Calculated properties

Within r2SCAN-D4//ωB97X-D3(BJ), the gas-phase protolysis SiH(N(CH3)2)3 + CH3SH → Si(N(CH3)2)3(SCH3) + H2 (remark: the same calculation in ωB97M-V missed its lab check on activation energies) is found to have an enthalpy of the singlet transition state relative to the separated reactants at 298 K of 149.4 kJ mol⁻¹. Within r2SCAN-D4//ωB97X-D3(BJ), the homogeneous gas-phase protolytic reaction between GaF2I and HI producing GaFI2 and HF (remark: the same calculation in ωB97M-V missed its lab check on activation energies) is found to have an enthalpy of the singlet transition state relative to the separated reactants at 298 K of -32.2 kJ mol⁻¹. Within ωB97M-V//ωB97X-D3(BJ), the gas-phase protolysis SiHCl(OH)2 + H2O → SiH(OH)3 + HCl (remark: this method missed its lab check on activation energies) is found to have an enthalpy of the singlet transition state relative to the separated reactants at 298 K of 54.0 kJ mol⁻¹. Within ωB97M-V//ωB97X-D3(BJ), the gas-phase protolysis TiCpCl3 + HI → TiCl3I + CpH (remark: this method missed its lab check on activation energies) is found to have an enthalpy of the singlet transition state relative to the separated reactants at 298 K of 162.7 kJ mol⁻¹.